{"compound": "baddeleyite (zirconia)", "system": "Sr-N pair (SrZr–NO)", "method": "HSE06", "complex binding energy (EF at midgap, positive = bound) [eV]": -0.67, "complex binding energy (EF at the CBM, positive = bound) [eV]": -0.67}
{"compound": "NiRu4Ir4", "space_group": "I4/mmm", "system": "193Ir Mössbauer spectrum", "method": "r2SCAN", "ΔEQ(Ir) [mm/s]": 0.67, "electric field gradient (EFG) Vzz at iridium nuclei [×10²¹ V/m²]": 4.31, "η of the EFG at Ir": 0.25}
{"compound": "Pt2MnCr", "space_group": "Pmmm", "method": "r2SCAN + SOC", "magnetocrystalline anisotropy K [MJ/m³]": 0.42, "magnetocrystalline anisotropy energy [meV per magnetic atom]": 0.076}
{"compound": "AgFe3S2O14H6", "space_group": "R-3m", "system": "at 300 K", "method": "r2SCAN+U", "grain-interior phonon thermal conductivity parallel to a at 100 nm grain size [W/m-K]": 1.2, "intragranular κ_lat along the b axis (grain size 100 nm) [W/m-K]": 1.2, "intragrain lattice thermal conductivity along c for a grain size of 100 nm [W/m-K]": 0.67}
{"compound": "ordered ZnTe0.5S0.5", "space_group": "Cm", "method": "r2SCAN", "Zn rms displacement from equilibrium along a, ⟨u_a²⟩^(1/2), at 298 K [Å]": 0.111, "root-mean-square displacement of zinc atoms along b at 298 K [Å]": 0.116, "root mean square atomic displacement (Zn, ∥ c, 298 K) [Å]": 0.113, "Te rms displacement from equilibrium along a, ⟨u_a²⟩^(1/2), at 298 K [Å]": 0.098, "root-mean-square displacement of tellurium atoms along b at 298 K [Å]": 0.101, "root mean square atomic displacement (Te, ∥ c, 298 K) [Å]": 0.097}
{"compound": "Ga2IrSc", "space_group": "P21/m", "method": "r2SCAN", "electric field gradient (EFG) Vzz at iridium nuclei [×10²¹ V/m²]": 13.0, "η of the EFG at Ir": 0.32}
{"compound": "C20H20MnN6O10", "space_group": "P-1", "method": "r2SCAN+rVV10 shifted to the HSE06 gap", "lowest photon energy with direct absorption coefficient α_dir ≥ 10 μm⁻¹ [eV]": 4.60, "optical absorption coefficient for vertical transitions at a wavelength of 589 nm [per μm]": 3.2}
{"compound": "MnTi2O5", "space_group": "C2/c", "method": "r2SCAN + SOC", "magnetocrystalline anisotropy K [MJ/m³]": 0.046, "magnetocrystalline anisotropy energy [meV per magnetic atom]": 0.025}